Simulation summary

Formula, Space group, Method, Remark, Result
InGaV2O8, C2/m, r2SCAN, -, avg. distance from In to its 6 NNs 2.173 angstrom; avg. distance from Ga to its 6 NNs 1.985 angstrom
monoclinic Ag3InGa2O6, #12, r2SCAN, -, avg. distance from In to its 6 NNs 2.166 angstrom; avg. distance from Ga to its 6 NNs 2.009 angstrom
orthorhombic Fr2TlIn3Cl6, #38, r2SCAN, "doubtful: the cells may differ in a second way, such as a distortion that only some of them made, so their differences needn't come from the stated change", avg. distance from In to its 6 NNs 3.347 angstrom
monoclinic InScAlN3, #12, HSE06, -, avg. distance from In to its 6 NNs 2.282 angstrom
monoclinic YSc2In2N5, #8, r2SCAN, -, avg. distance from In to its 6 NNs 2.340 angstrom